We ran DFT-LDA on Si$_2$Se$_3$ [R-3m, #166] and found that its electronic DOS in a window of about ±0.2 eV centered on the Fermi energy is 0.307 states/eV per atom.